## Ti4CrAlC2 (P-6m2), Mg substituting for Ti (site 1 of 2), 25% Mg
r2SCAN meta-GGA results
lattice constant a: 3.084 Å
lattice constant c: 14.03 Å
mean distance from the doped site to its 3 nearest neighbours: 2.281 Å
change in volume per atom: 5.703 %

## HfZrCN (P4mm, #99), Sn substituting for Zr (next to 2 C and 4 N), site fraction 1/12
DFT (PBEsol) results
substitution energy: 5.90 eV